Computed values

Q: What does detailed balance with unit sticking on RPBE//rev-vdW-DF2 give for SiH₃N(CH₃)₂* on Mo(110) (remark: the same calculation in rev-vdW-DF2 missed its lab check on binding energies; some starts fell apart, so it may be short-lived)?
A: The log10 of the thermal desorption rate constant k_des in s⁻¹ at 200 °C is 0.5, the log10 of the thermal desorption rate constant k_des in s⁻¹ at 300 °C is 3.7 and the log10 of the thermal desorption rate constant k_des in s⁻¹ at 400 °C is 5.9.